Relaxed structures from a DFT study of an ordered monolayer of the thiol C6HF5S (R-SH → RS* + H*, R = pentafluorophenyl, H* on a surface anion) on bare monoclinic HfO2(-111)

They can include metastable forms, forms that only their symmetry keeps from distorting, and reference structures, such as a clean host or a free molecule. Many lattices were held, and may come from another functional. Learned potentials proposed many of the starting structures, and made any amorphous part.

A slab (18 C, 15 F, 3 H, 24 Hf, 48 O and 3 S atoms), relaxed in rev-vdW-DF2 with the first 24 atoms held:
111
Lattice="-11.8704 0 0 -0.6602 -7.3552 0 0 0 36" pbc="T T F"
O -4.606 -4.181 1
O -10.211 -0.504 1
O -1.94 -6.94 1.448
O -7.545 -3.262 1.448
O -8.146 -6.856 1.553
O -1.881 -3.178 1.553
O -4.367 -6.727 1.949
Hf -3.089 -5.049 1.904
O -9.972 -3.049 1.949
Hf -8.694 -1.371 1.904
O -10.76 -5.368 2.135
O -4.494 -1.69 2.135
Hf -8.74 -4.799 2.16
Hf -2.475 -1.122 2.16
Hf -6.28 -7.26 2.445
Hf -11.952 -7.039 2.425
Hf -11.885 -3.583 2.445
Hf -5.687 -3.361 2.425
O -6.705 -5.257 2.943
O -0.44 -1.579 2.943
O -1.231 -5.147 3.154
O -6.836 -1.469 3.154
O -4.018 -4.295 3.492
O -9.623 -0.617 3.492
O -8.8 -4.464 4.12
O -2.534 -0.779 4.141
O -5.885 -7.187 4.507
O -11.507 -3.49 4.505
O -12.305 -7.086 4.73
O -6.035 -3.405 4.748
Hf -7.026 -5.336 5.032
Hf -0.794 -1.638 5.046
O -8.31 -6.934 5.204
O -2.051 -3.251 5.227
Hf -0.957 -5.1 5.288
Hf -6.544 -1.417 5.323
Hf -4.008 -3.85 5.495
Hf -9.596 -0.161 5.474
O -2.884 -5.679 5.564
O -8.489 -2.001 5.574
Hf -9.766 -3.575 5.717
Hf -4.155 -7.253 5.779
O -10.777 -5.532 6.036
O -4.474 -1.85 6.067
O -5.3 -5.436 6.282
O -10.904 -1.73 6.295
O -8.076 -4.505 6.58
O -1.748 -0.776 6.655
O -0.926 -4.666 7.342
O -6.49 -0.956 7.341
O -3.662 -3.791 7.635
O -9.272 -0.083 7.626
O -10.152 -3.686 7.792
O -4.497 -7.341 7.876
Hf -11.05 -5.635 8.191
Hf -4.79 -1.956 8.225
O -6.082 -3.542 8.299
Hf -10.507 -1.702 8.375
Hf -4.922 -5.349 8.464
Hf -8.047 -4.117 8.525
O -12.274 -7.252 8.564
Hf -1.766 -0.446 8.654
O -6.869 -5.919 8.781
O -0.557 -2.261 8.821
Hf -1.936 -3.856 8.891
Hf -7.557 -0.134 8.93
O -8.537 -2.163 9.005
O -2.938 -5.775 9.162
O -9.298 -5.597 9.269
O -2.979 -1.995 9.27
O -12.138 -4.824 9.821
O -5.857 -1.091 9.835
H -11.743 -4.634 10.693
H -5.758 -1.433 10.744
S -5.177 -4.102 10.776
F -10.669 -2.523 10.872
S -8.833 -0.155 11.223
S -1.445 -7.209 11.425
H -11.306 -0.121 11.433
F -2.227 -3.721 11.465
C -9.642 -2.728 11.782
C -8.695 -1.726 11.988
F -3.467 -0.912 12.097
C -4.299 -4.717 12.162
F -10.676 -4.811 12.283
C -2.961 -4.418 12.409
C -9.685 -3.911 12.504
C -7.717 -2.021 12.948
C -1.219 -0.766 12.87
F -6.243 -5.812 12.988
C -2.549 -1.147 13.07
C -4.96 -5.438 13.17
F -6.725 -1.131 13.18
C -8.729 -4.151 13.488
C -2.31 -4.755 13.589
C -7.732 -3.197 13.697
F -1.006 -4.454 13.776
F -10.903 -0.607 13.8
C -0.324 -0.996 13.92
F -8.771 -5.275 14.22
C -2.975 -1.737 14.257
C -4.347 -5.772 14.373
F -4.259 -2.109 14.411
C -3.012 -5.427 14.587
F -6.788 -3.422 14.633
C -0.724 -1.596 15.111
F -5.022 -6.448 15.324
C -2.058 -1.962 15.284
F -2.391 -5.774 15.732
F -11.7 -1.827 16.089
F -2.455 -2.563 16.419

A slab (18 C, 15 F, 3 H, 24 Hf, 48 O and 3 S atoms), relaxed in rev-vdW-DF2 with the first 24 atoms held:
111
Lattice="-11.8704 0 0 -0.6602 -7.3552 0 0 0 36" pbc="T T F"
O -4.606 -4.181 1
O -10.211 -0.504 1
O -1.94 -6.94 1.448
O -7.545 -3.262 1.448
O -8.146 -6.856 1.553
O -1.881 -3.178 1.553
O -4.367 -6.727 1.949
Hf -3.089 -5.049 1.904
O -9.972 -3.049 1.949
Hf -8.694 -1.371 1.904
O -10.76 -5.368 2.135
O -4.494 -1.69 2.135
Hf -8.74 -4.799 2.16
Hf -2.475 -1.122 2.16
Hf -6.28 -7.26 2.445
Hf -11.952 -7.039 2.425
Hf -11.885 -3.583 2.445
Hf -5.687 -3.361 2.425
O -6.705 -5.257 2.943
O -0.44 -1.579 2.943
O -1.231 -5.147 3.154
O -6.836 -1.469 3.154
O -4.018 -4.295 3.492
O -9.623 -0.617 3.492
O -8.798 -4.441 4.127
O -2.531 -0.766 4.135
O -5.887 -7.184 4.502
O -11.498 -3.501 4.503
O -12.301 -7.079 4.737
O -6.032 -3.403 4.738
Hf -7.042 -5.331 5.039
Hf -0.783 -1.645 5.051
O -8.323 -6.928 5.18
O -2.053 -3.252 5.202
Hf -0.941 -5.093 5.29
Hf -6.549 -1.419 5.278
Hf -4.003 -3.85 5.489
Hf -9.612 -0.166 5.479
O -2.868 -5.677 5.586
O -8.48 -1.996 5.583
Hf -9.767 -3.565 5.749
Hf -4.15 -7.246 5.763
O -10.76 -5.522 6.059
O -4.481 -1.845 6.063
O -5.295 -5.431 6.276
O -10.907 -1.746 6.286
O -8.07 -4.498 6.608
O -1.782 -0.813 6.643
O -0.874 -4.583 7.327
O -6.471 -0.879 7.286
O -3.645 -3.797 7.627
O -9.266 -0.097 7.609
O -4.482 -7.313 7.877
O -10.106 -3.661 7.863
Hf -11.014 -5.634 8.215
Hf -4.775 -1.938 8.192
O -6.069 -3.514 8.257
O -12.336 -7.202 8.388
Hf -4.91 -5.328 8.46
Hf -10.492 -1.666 8.462
Hf -8.028 -4.114 8.568
Hf -1.768 -0.429 8.636
O -6.828 -5.925 8.746
Hf -7.517 -0.158 8.823
Hf -1.9 -3.839 8.867
O -0.551 -2.227 8.874
O -8.466 -2.111 9.068
O -2.937 -5.746 9.222
O -3.002 -2.001 9.222
O -9.223 -5.661 9.258
O -12.093 -4.795 9.832
O -5.889 -1.082 9.838
H -5.94 -1.777 10.54
H -12.101 -5.37 10.625
S -5.427 -4.033 10.785
S -10.359 -0.439 10.782
F -2.025 -3.347 11.317
F -9.439 -3.275 11.527
S -1.694 -0.292 11.644
H -2.953 -0.804 11.661
C -9.097 -0.934 11.897
F -5.477 -6.786 12.105
C -8.791 -2.274 12.182
C -1.137 -2.958 12.29
C -4.798 -4.517 12.35
F -9.352 -6.01 12.463
F -0.696 -5.253 12.647
C -0.964 -1.607 12.58
C -9.084 -7.32 12.663
F -4.168 -2.265 12.809
C -4.887 -5.816 12.855
C -0.49 -3.965 12.987
C -4.22 -3.566 13.201
C -7.88 -2.634 13.171
F -7.645 -3.932 13.454
C -11.986 -1.314 13.656
C -7.504 -0.302 13.653
C -7.23 -1.644 13.909
C -11.497 -3.647 14.033
F -11.781 -0.041 14.041
C -4.382 -6.169 14.104
F -7.551 -6.699 14.377
C -3.69 -3.889 14.445
C -11.314 -2.308 14.367
F -3.801 -0.086 14.546
F -10.858 -4.614 14.706
C -3.767 -5.205 14.9
F -6.358 -1.987 14.877
F -3.1 -2.944 15.211
F -10.485 -1.973 15.373
F -3.249 -5.543 16.096

A slab (18 C, 15 F, 3 H, 24 Hf, 48 O and 3 S atoms), relaxed in rev-vdW-DF2 with the first 24 atoms held:
111
Lattice="-11.8704 0 0 -0.6602 -7.3552 0 0 0 36" pbc="T T F"
O -4.606 -4.181 1
O -10.211 -0.504 1
O -1.94 -6.94 1.448
O -7.545 -3.262 1.448
O -8.146 -6.856 1.553
O -1.881 -3.178 1.553
O -4.367 -6.727 1.949
Hf -3.089 -5.049 1.904
O -9.972 -3.049 1.949
Hf -8.694 -1.371 1.904
O -10.76 -5.368 2.135
O -4.494 -1.69 2.135
Hf -8.74 -4.799 2.16
Hf -2.475 -1.122 2.16
Hf -6.28 -7.26 2.445
Hf -11.952 -7.039 2.425
Hf -11.885 -3.583 2.445
Hf -5.687 -3.361 2.425
O -6.705 -5.257 2.943
O -0.44 -1.579 2.943
O -1.231 -5.147 3.154
O -6.836 -1.469 3.154
O -4.018 -4.295 3.492
O -9.623 -0.617 3.492
O -8.8 -4.465 4.12
O -2.534 -0.78 4.141
O -5.885 -7.187 4.508
O -11.507 -3.492 4.505
O -12.305 -7.086 4.73
O -6.035 -3.405 4.748
Hf -7.026 -5.337 5.032
Hf -0.794 -1.638 5.045
O -8.31 -6.934 5.205
O -2.051 -3.251 5.227
Hf -0.957 -5.1 5.288
Hf -6.543 -1.418 5.324
Hf -4.008 -3.851 5.495
Hf -9.596 -0.162 5.474
O -2.884 -5.679 5.563
O -8.489 -2.001 5.572
Hf -9.766 -3.576 5.716
Hf -4.155 -7.253 5.779
O -10.777 -5.533 6.035
O -4.474 -1.85 6.068
O -5.3 -5.436 6.282
O -10.904 -1.73 6.294
O -8.076 -4.506 6.579
O -1.747 -0.776 6.654
O -0.926 -4.667 7.343
O -6.489 -0.958 7.343
O -3.66 -3.793 7.636
O -9.272 -0.084 7.627
O -10.152 -3.687 7.791
O -4.496 -7.34 7.875
Hf -11.05 -5.636 8.19
Hf -4.789 -1.957 8.226
O -6.082 -3.543 8.301
Hf -10.506 -1.704 8.375
Hf -4.919 -5.349 8.466
Hf -8.047 -4.117 8.524
O -12.273 -7.253 8.564
Hf -1.765 -0.446 8.654
O -6.869 -5.918 8.781
O -0.556 -2.262 8.821
Hf -1.935 -3.855 8.894
Hf -7.556 -0.132 8.93
O -8.538 -2.163 9.005
O -2.936 -5.776 9.163
O -9.298 -5.597 9.269
O -2.979 -1.995 9.268
O -12.134 -4.825 9.821
O -5.855 -1.09 9.835
H -11.736 -4.634 10.691
S -5.17 -4.109 10.779
H -5.742 -1.397 10.754
F -10.661 -2.524 10.876
S -8.822 -0.158 11.227
S -1.439 -7.218 11.423
F -2.219 -3.702 11.438
H -11.3 -0.132 11.428
C -9.629 -2.733 11.78
C -8.681 -1.733 11.984
F -3.46 -0.925 12.099
C -4.274 -4.718 12.156
F -10.658 -4.821 12.273
C -2.937 -4.405 12.39
C -9.667 -3.92 12.495
C -7.697 -2.033 12.937
C -1.211 -0.772 12.869
F -6.2 -5.827 13.007
C -2.541 -1.154 13.073
C -4.917 -5.443 13.173
F -6.702 -1.145 13.166
C -8.706 -4.165 13.473
C -2.27 -4.733 13.564
F -0.97 -4.409 13.738
C -7.709 -3.211 13.682
F -10.894 -0.608 13.796
C -0.315 -0.995 13.92
F -8.748 -5.291 14.203
C -2.965 -1.735 14.264
C -4.287 -5.771 14.369
F -4.249 -2.104 14.422
C -2.953 -5.413 14.569
F -6.762 -3.437 14.615
C -0.715 -1.584 15.117
F -4.944 -6.455 15.327
C -2.048 -1.949 15.294
F -2.316 -5.755 15.707
F -11.691 -1.804 16.097
F -2.447 -2.534 16.436
